[PBEsol] β-Ga₂O₃ (3̄12) twin boundary (remark: from thin grains and few k-points, so it can be tenths of an eV off; the two grains' band edges are offset, which narrows the gap; a lower structure may exist): topmost occupied level with respect to the bulk VBM = -0.02 eV, lowest unoccupied level relative to the bulk conduction band minimum = -0.08 eV
[r²SCAN+rVV10] monoclinic (P21/c) ZrO2 with Dy on 6.25% of the cation sites and compensating vacancies on 1.56% of the O sites, stress-free, one quasi-random Zr30Dy2O63 cell: εr^S (static, mean) = 19.3, minimum principal value of the static relative permittivity tensor at fixed strain = 16.3, intermediate principal low-frequency dielectric constant at constant strain, ionic plus electronic = 20.1, largest principal static εr at constant strain = 21.7
[r2SCAN] an extra Mg atom in amorphous W2C, relaxed from the largest voids, mean over sites (remark: a learned potential made the glass): QB(Mg) at the TS of the lowest-Ea hop = 1.60 e, Bader volume of Mg at the saddle point of the lowest-barrier hop = 4.9 Å3, magnetic moment of Mg at the easiest hop's saddle = 0.0 μB, closest-atom distance from Mg at the transition state of the lowest-barrier diffusion hop = 2.08 Å
[scalar-relativistic r²SCAN] single gas-phase pair of neutral Cl and Ar atoms, lowest state found, φ defined by V(r) = (Z_1Z_2e²/4πε_0r)φ(r) (remark: not checked against measurements): screening function at r = 0.15 Å = 0.366, screening function at r = 0.2 Å = 0.281, screening function at r = 0.25 Å = 0.223, screening function at r = 0.3 Å = 0.185, screening function at r = 0.35 Å = 0.151, screening function at r = 0.4 Å = 0.122
[transition-state theory with Eckart tunneling on ωB97M-V//ωB97X-D3(BJ)] gas-phase ligand exchange SiH2Cl2 + SiH2Cl2 → SiHCl3 + SiH3Cl (remark: not checked against measurements): log10 of the bimolecular rate constant in cm³/(molecule·s) at 100 °C (high-pressure limit) = -38.8, log10 of the bimolecular rate constant in cm³/(molecule·s) at 200 °C (high-pressure limit) = -33.6, log10 of the bimolecular rate constant in cm³/(molecule·s) at 300 °C (high-pressure limit) = -30.2, log10 of the bimolecular rate constant in cm³/(molecule·s) at 400 °C (high-pressure limit) = -27.8
[HSE06 on r²SCAN geometries] amorphous In-Ga-Zn oxide (In:Ga:Zn = 1:1:2), O atom (of a hydroxyl; neighbours Ga at 1.90 Å (which has 4 O), Zn at 2.07 Å (5 O); H at 0.978 Å; 0.98 Å from the defect) at interstitial H (charge +1; as a hydroxyl; nearest metals Ga at 2.4 Å, Zn at 2.6 Å, Zn at 2.8 Å, Ga at 2.8 Å and In at 3.0 Å) (remark: such values missed their lab check; a learned potential made the glass): oxygen-17 quadrupolar coupling C_Q = -5.72 MHz, asymmetry ηQ of the quadrupole coupling tensor = 0.86
[HSE06] ZnInGaO₄ (space group R3m, No. 160), Co replacing Zn, Δμi = 0 for all elements, relative to the elemental phases (remark: a hybrid suits this metal reservoir poorly; not checked against measurements): formation energy for EF in the middle of the band gap = -0.18 eV, q minimizing the formation energy E_f(q) at EF = Eg/2 above the VBM = 1 e, formation energy at the VBM for charge state +2 = -1.84 eV, formation energy at the VBM for charge state +1 = -1.70 eV, formation energy at the VBM for charge state 0 = -0.08 eV
[HSE06] a-HfO₂ on a-SiO₂, Si atom (bonded to 3 O at 1.65 to 1.74 Å and 1 Ti at 2.61 Å; bonded to the added Ti; 1.3 Å into the amorphous SiO2 from the interface) at Ti on Hf's site (charge -4; spin moment 2 μB; at the interface) in a stack (remark: one small model of the interface; includes a wider rearrangement of the stack; atoms move off their sites): IAO partial charge on Si in the ground state = 0.96 e